DFT (r2SCAN) gives Pt on the Ta site in B-Ta$_2$O$_5$ a Bader charge of the Pt atom (defect charge -5) of 0.26 e.
r2SCAN with HSE06 band edges predicts that interstitial Ti in zinc-blende ZnS (space group F-43m) (with the pure elements as reservoirs) (remark: a lower state may be missing; not checked against measurements) has a formation energy with Fermi level in mid gap of 1.61 eV and a most stable charge with Fermi level in mid gap of 2 e.
r2SCAN ΔSCF on HSE06 geometries predicts that an O atom (bonded to 1 Si at 1.59 Å and 1 Ga at 1.80 Å with an angle of 126°; 4.1 Å from the defect's centre; 0.9 Å into the amorphous SiO2 from the interface at the Ga face (0001) of GaN) at an N vacancy with added O (charge 0; spin moment 1 μB; 1.4 Å into the GaN from the interface at the Ga face (0001) of GaN) in a stack of SiO$_2$/GaN (polar faces) (remark: atoms' shifts narrowly missed their lab check; one small model of the interface; the mean of any spin-split line) has a core-level O 1s binding-energy shift (relative to the same atom without the defect) of -0.87 eV.
LAK on r2SCAN geometries predicts that an O atom (bonded to 3 Ga; 2.94 Å from the defect) at an O vacancy holding two H (charge 0; as two H on metals; the missing O was bonded to 2 Ga and 1 Zn; nearest metals Ga at 1.8 Å, Ga at 2.4 Å, Zn at 2.6 Å, Ga at 3.0 Å and Ga at 3.6 Å) in amorphous In-Ga-Zn oxide (In:Ga:Zn = 1:4:1) (remark: such values missed their lab check; a learned potential made the glass; includes a lasting rearrangement of the glass) has a quadrupole coupling C_Q of ¹⁷O of 4.36 MHz.